DFT results

r2SCAN+rVV10 with HSE06 band edges predicts that the Cu2CdSnTe4(101)/vanadium pentoxide (001) interface has a valence band step from the substrate to the film of 2.43 eV and a conduction band step from the substrate to the film of 0.11 eV. r2SCAN+rVV10 with HSE06 band edges predicts that the thallium bromide (110)/silica(100) [P41212] interface has a valence band step from the substrate to the film of 2.79 eV and a conduction band step from the substrate to the film of -2.91 eV. r2SCAN+rVV10 predicts that the silver gallium selenide (110)/magnesium germanium phosphide (110) interface (remark: not checked against measurements) has a valence band step from the substrate to the film of 0.17 eV and a conduction band step from the substrate to the film of -0.69 eV. r2SCAN+rVV10 with HSE06 band edges predicts that I-42d MgSiAs2(100) on Fm-3m K2PdCl6(111) has a valence band step from the substrate to the film of 1.56 eV and a conduction band step from the substrate to the film of 1.18 eV. r2SCAN+rVV10 predicts that the InGaP2(100) [zincblende (110)]/InGaAs2(100) [zincblende (110)] interface (remark: not checked against measurements) has a valence band step from the substrate to the film of -0.47 eV and a conduction band step from the substrate to the film of 0.68 eV. r2SCAN+rVV10 with HSE06 band edges gives the scandium tantalate (11-1)/bismuth dioxide (11-1) interface a valence band step from the substrate to the film of -0.62 eV and a conduction band step from the substrate to the film of 2.86 eV. r2SCAN+rVV10 with HSE06 band edges gives the Sc4C3(100)/barium trisulfide (001) interface a valence band step from the substrate to the film of 2.12 eV and a conduction band step from the substrate to the film of 0.63 eV. r2SCAN+rVV10 with HSE06 band edges predicts that the CaCd2P2(0001)/Ag5SbS4(110) interface has a valence band step from the substrate to the film of 1.29 eV and a conduction band step from the substrate to the film of 1.43 eV.